First-principles data

Crystal  Symmetry  Case  Theory  Remark  Result
Al$_{2}$O$_{3}$/4H-SiC(0001) interface  -  C atom (bonded to 3 Si at 1.87 to 1.90 Å and 1 Al at 1.99 Å; 3.0 Å from the defect's centre; 0.8 Å into the 4H-SiC from the interface at the C face (000-1) of 4H-SiC) at a C dangling bond (backed by three Si) (charge 0; spin moment 1 μB; 1.1 Å into the 4H-SiC from the interface at the C face (000-1) of 4H-SiC) in a stack  PBEsol ΔSCF on HSE06 geometries  atoms' shifts narrowly missed their lab check; one small model of the interface  initial-state term of ΔE$_{B}$(C 1s) relative to the same atom in the defect-free model -0.02 eV; final-state component of the C 1s CLS vs. the same atom in the defect-free cell -0.03 eV
Rh  Fm$\bar{3}$m  O–vacancy complex, O next to 3 Rh  r2SCAN  rough, from a coarse k-mesh  relaxation volume 0.4 Å³